First-principles data

| formula | space group | case | method | remark | result | lab value |
|---|---|---|---|---|---|---|
| CaCd$_{2}$As$_{2}$ | P$\bar{3}$m1 | under biaxial strain of +3% in the (0001) plane, other dimensions fixed | PBE | - | mean distance to the nearest neighbour 2.871 Å; shortest distance from Ca to its first shell of neighbours 3.156 Å; longest distance from Ca to its first shell of neighbours 3.156 Å | - |
| RuCoSi$_{2}$ | P2$_{1}$ | -1% (001) biaxial strain | PBEsol | doubtful: the average over energy may be far from the value at the Fermi level itself, and can even change the other way | density of states within about 0.2 eV of the Fermi level 0.673 states/eV per atom; spin polarisation near the Fermi level -9.55 % | - |
| La$_{2}$Cl$_{3}$I$_{3}$ | Amm2 | ε_[100] = -1.5%, uniaxial | PBE+D3(BJ) | - | volume 31.2 Å³/atom | - |
| K$_{2}$ZnF$_{2}$Cl$_{2}$ | I4/mmm | - | PBE0@PBE | - | calculated band gap 6.21 eV | - |
| GaBPSb | Pmm2 | - | LDA (VWN) | - | calculated band gap 0.00 eV | - |
| SbPO$_{5}$ | Cc | - | HSE06@PBE | - | calculated smallest direct gap 3.223 eV | - |
| CoCuAl | Imma | at 12 GPa | PBEsol | - | volume 11.4 Å³/atom | - |
| Mn2PCl | R-3m | at 6 GPa | PBE | - | largest spin moment on one atom 3.469 μB | - |
| WNb$_{6}$ | Fmmm | ε_[100] = -1.2%, uniaxial | PBE | - | calculated band gap 0.00 eV | - |
| L12 PtPd3 | Pm-3m | - | PBE | - | bulk modulus 189 GPa | - |
| ZnCdGa$_{4}$O$_{8}$ | F$\bar{4}$3m | - | CHGNet 0.3.0 (machine-learned potential) | - | volume 11.4 Å³/atom | - |
| TiWO$_{5}$ | Pmc2$_{1}$ | - | PBE | - | lattice constant a 3.493 Å; lattice constant b 5.572 Å; lattice constant c 11.92 Å; density 4.461 g/cm³; mean distance to the nearest neighbour 1.818 Å; shortest distance from W to its first shell of neighbours 1.751 Å | - |
| La$_{2}$PtAlSn$_{2}$ | Imm2 | - | PET-OMAD-S (machine-learned potential) | - | energy of formation -0.81 eV/atom | - |
| Re$_{2}$MoO$_{9}$ | P4/mmm | ε_[110] = -3%, uniaxial | r²SCAN | - | volume 13.3 Å³/atom | - |
| GeSiO$_{4}$ | Cmmm | - | r²SCAN | - | density 5.332 g/cm³; mean distance to the nearest neighbour 1.804 Å; lattice constant a 6.047 Å; lattice constant b 6.112 Å; lattice constant c 2.776 Å; mean distance from the Ge site to its 6 nearest neighbours 1.876 Å | - |
| CuBiCl$_{4}$ | C2/m | - | PBE+D3(BJ) | - | mean electron mass 0.70 m_e | - |
| ZnS | P3m1 | -2% biaxial strain in the (0001) plane | PET-OMAD-S+D3(BJ) (machine-learned potential) | - | energy relative to the unstrained cell 7.735 meV/atom; mean in-plane stress, positive in tension -3.379 GPa | - |
| GaB3Sb4 | Amm2 | - | rev-vdW-DF2 | - | energy of formation 0.43 eV/atom | - |
| rutile SnO$_{2}$ | - | - | HSEsol | - | calculated band gap 2.67 eV | band gap = 3.6 eV (tetragonal) |
| Ru$_{4}$IrNi$_{3}$ | Fmm2 | -3% (010) biaxial strain | PET-OMat-S (machine-learned potential) | - | volume 12.4 Å³/atom | - |
| NaLiTa$_{2}$O$_{6}$ | R3 | - | GW (G0W0@PBE) | - | calculated smallest direct gap 4.805 eV | - |
| TiBiCo$_{2}$O$_{6}$ | R3 | - | PBEsol | - | net moment 0.30 μB/atom | - |
| Hf$_{3}$ZrN$_{2}$ | Cc | - | PBE | - | calculated band gap 0.00 eV | - |
| PtNi$_{3}$Ge$_{2}$Si$_{2}$ | Pm | ε_[001] = +3%, uniaxial | LDA | - | density of states within about 0.2 eV of the Fermi level 0.327 states/eV per atom; energy relative to the unstrained cell 4.824 meV/atom; uniaxial stress, positive in tension 3.999 GPa | - |